Calculated properties

Calculations on AuNiO2 (R-3m) with DFT (PBEsol) yield a mean atomic volume of 11.2 Å^3/atom.
Calculations on Zr3In2Ga (P4/mmm) with DFT (PBEsol) yield an ab-plane ρ × λ of 9.142 10⁻¹⁶ Ω m², a ρλ product along [001] of 32.86 10⁻¹⁶ Ω m², a Voigt-Reuss-Hill Poisson ratio ν_VRH of 0.290, a polycrystalline P-wave velocity of 4.770 km/s, a transverse wave speed cT in a polycrystalline solid of 2.596 km/s and a θD from elastic constants of 316.4 K.
With DFT (PBEsol), we obtain for Nb4N3 (R-3m) (remark: without LO-TO splitting) a highest phonon wavenumber at q = 0 (without LO–TO splitting) of 545 cm⁻¹.
Calculations on HfSiW (Pnma) with BEEF-vdW yield a mean atomic volume of 16.6 Å^3/atom.
With r2SCAN meta-GGA, we obtain for tantalum pentoxide (Pbam) (remark: without LO-TO splitting) a highest phonon wavenumber at q = 0 (without LO–TO splitting) of 1022 cm⁻¹.
Calculations on CoH6Sc (R-3m) with DFT (PBEsol) yield an elastic tensor component C33 of 159.9 GPa, an elastic tensor component C44 of 41.83 GPa, a Voigt-Reuss-Hill Poisson ratio ν_VRH of 0.263, a polycrystalline P-wave velocity of 6.874 km/s, a transverse wave speed cT in a polycrystalline solid of 3.896 km/s and a θD from elastic constants of 702.4 K.
Calculations on delafossite CuO2Y (R-3m) with PET-OMAD-S+D3(BJ) (machine-learned potential) yield a directionally averaged lattice thermal conductivity κL at room temperature of 13.16 W/(m·K), a lattice thermal conductivity κ⊥ (normal to c) at room temperature of 13.28 W/(m·K), a κL,c(300 K) of 12.91 W/(m·K) and a mean κ_lat of the monoisotopic crystal at room temperature of 13.28 W/(m·K).
With MACE-MPA-0 (machine-learned potential), we obtain for CoPt4 (I4/m) an elastic tensor component C44 of 113.2 GPa, a Voigt-Reuss-Hill Poisson ratio ν_VRH of 0.351, a polycrystalline P-wave velocity of 4.423 km/s, a transverse wave speed cT in a polycrystalline solid of 2.118 km/s and a θD from elastic constants of 288.2 K.